| compound | space group | system | method | remark | result |
|---|---|---|---|---|---|
| 3C-carborundum | F-43m | Cr interstitial, +1 charge state with 5 unpaired e⁻, excluding scattering by free carriers | HSE06 (partly with r2SCAN force constants) + T-matrix and Boltzmann transport | the same calculation in r2SCAN missed its lab check on dopants that give free carriers; the defect's scattering is probably a little low; leaves out scattering by the defect's spin or reorientation; may not be converged in the phonon mesh | threshold defect concentration (lowering the lattice thermal conductivity at 300 K by 10%) 3.5e+18 cm⁻³; threshold defect concentration (lowering the lattice thermal conductivity at 300 K by 50%) 5.9e+19 cm⁻³ |
| amorphous InGaZnO_x (In/Ga/Zn molar ratio 4/1/1) | - | metal atom (of those within 4 Å) whose 1s level changes most at an O vacancy (charge +2) | HSE06 ΔSCF on r2SCAN geometries | not checked against measurements; a learned potential made the glass; without the cell's charged background, about 0.2 eV higher per unit of positive charge; some sites include a lasting rearrangement of the glass | core-level Zn 2p binding-energy shift (relative to its element's mean in the defect-free film, mean over 7 sites where that is Zn) 0.26 eV; core-level Zn 2p binding-energy shift (relative to its element's mean in the defect-free film, lowest of 7 sites where that is Zn) -0.08 eV; core-level Zn 2p binding-energy shift (relative to its element's mean in the defect-free film, highest of 7 sites where that is Zn) 0.64 eV |
| bare Al(111) | - | surface Al atom (bonded to 8 Al, and to C of the adsorbate; 0.1 Å above the adsorbate-free surface's top heavy atom; one of 2 alike) beside reacted W(CO)6 (split into C6O5W (on Al) and O (on Al)), coverage 0.91 per nm² | r2SCAN+rVV10 | other products may be lower | shortest bond length Al-Al 2.75 Å; longest bond length Al-Al 2.95 Å; bond length Al-C (to the adsorbate) 1.93 Å |
| non-crystalline As2Se3 | - | reaction Se-Se + H2 → Se-H + H-Se of one molecule with one Se-Se bond, one 2.36 Å bond taken as representative, with the attacked Se bonded to 1 Se and 1 As and the leaving Se bonded to 1 Se and 1 As at an angle of 97° to the bond | PBE0-D3(BJ) on r2SCAN+rVV10 geometries | the same calculation in r2SCAN+rVV10 missed its lab check on reaction energies; a learned potential made the glass | reaction energy (from the free gas and the empty glass, negative if favourable) -0.05 eV |
| amorphous Ga-Zn mixed oxide with a molar Ga-to-Zn ratio of 1:5 | - | O atom (bonded to 1 Ga and 3 Zn; 3.93 Å from the defect) at an O vacancy holding one H (charge -1; as H on metal; the missing O was bonded to 1 Ga and 3 Zn; nearest metals Ga at 1.6 Å, Zn at 1.7 Å, Zn at 2.1 Å, Zn at 2.2 Å and Zn at 3.0 Å) | r2SCAN meta-GGA | not checked against measurements; a learned potential made the glass; it may ionize in a larger cell; metals trap two of the electrons, and in HSE06 such forms are almost never as stable as charge +1; without the cell's charged background, about 0.2 eV higher per unit of positive charge; with the core hole its sign may differ | initial-state O 1s binding-energy shift (relative to its element's mean in the defect-free film) 0.10 eV; initial-state O 1s binding-energy shift (relative to the same atom without the defect) -0.02 eV |
| α-cristobalite SiO2(101) with a single-silanol density of 4.9 nm⁻² | - | band of the Si-O stretch of OH bonded to Si (mixed with the motion of the slab's own bonds; the lower in wavenumber of 2 such; 2 modes per cell) at the reacting site before the step O-HfCl3* + O → O-HfOCl2* + Cl (earlier: HfCl4 binds at O-H and loses Cl as HCl), simulation cell of 1.6 nm² | rev-vdW-DF2 | - | mean length of the stretching bonds 1.645 Å |
| mono-F-terminated Si(111), one F per top-layer Si | - | etch step ClF(g) → Cl (on the site's own Si) + F (on the site's own Si), with the surface's Si-Si (the named bond) and Si-F parted, and Si-F formed (the first reaction of ClF near the Si-Si back bond of (*Si)3SiF), cell area 1.15 nm² | transition-state theory on HSE06-D3(BJ)//r2SCAN+rVV10 with a ωB97M-V cluster correction | r2SCAN+rVV10 missed its lab check on barriers; another bond may react more easily | log10 of the rate of crossing the barrier in s⁻¹ (from the gas at 1 Torr, per free site, 25 °C) -12.4; log10 of the rate of crossing the barrier in s⁻¹ (from the gas at 1 Torr, per free site, 250 °C) -5.7; log10 of the rate of crossing the barrier in s⁻¹ (from the gas at 1 Torr, per free site, 600 °C) -2.0 |
| reaction Si3H8* → SiH3SiH2* + SiH3* on Si-terminated NbSi2(10-12) precovered with 7.8 CH3O per nm² | - | A = 1.53 nm² | harmonic transition-state theory on optB88-vdW//rev-vdW-DF2 | the same calculation in rev-vdW-DF2 missed its lab check on clean surfaces' barriers; the surface itself rearranges; an adsorbed state may be short-lived; it may split as it lands; only an estimate, as no saddle converged | log10 of the forward rate constant in s⁻¹ (200 °C) -13.2; log10 of the forward rate constant in s⁻¹ (300 °C) -8.5; log10 of the forward rate constant in s⁻¹ (400 °C) -5.2 |
| TiO2 | I41/amd | anatase structure, in tension along [110], other stresses relaxed | DFT (PBEsol) | past the first instability in r2SCAN | true tensile stress (at 22.5% tensile strain) 35.8 GPa; true tensile stress (at 25% tensile strain) 38.4 GPa; true tensile stress (at 27.5% tensile strain) 40.7 GPa; true tensile stress (at 30% tensile strain) 42.6 GPa; true tensile stress (at 32.5% tensile strain) 44.2 GPa; true tensile stress (at 35% tensile strain) 45.3 GPa |
| diamond-cubic Ge | Fd-3m | As on Ge's site next to interstitial O, at the measured lattice, charge +1, C1 symmetry, local vibrational mode: the highest of 2, an asymmetric Ge-O-Ge stretch | DFT (PBEsol) | - | harmonic wavenumber (64-site cell, one k-point) 795 cm-1 |
| monoclinic zirconium oxide | P21/c | pair made of an O vacancy and Nb incorporated on the Zr sublattice, charge -2, spin 1/2, on the O site with 4 Zr at a mean 2.21 Å, about C1 symmetry, nucleus: Zr with 6 O at 2.11 to 2.24 Å, 3.12 Å from the atom with the most spin | r2SCAN on HSE06 geometries | - | net spin on the atom (in its Voronoi cell) 0.009 electrons |
| GaP (F-43m) with Cd replacing 3.12% of the Ga atoms (7.7×10²⁰ cm⁻³) | - | regular array of uncharged dopant atoms, r2SCAN-optimized cell of the undoped host, site point group -43m | r2SCAN meta-GGA | not checked against measurements | mean nearest-neighbor distance of Cd 2.489 Å; displacement of Cd from the lattice site 0.00 Å; mean nearest-neighbor distance of the replaced atom in the undoped host 2.361 Å |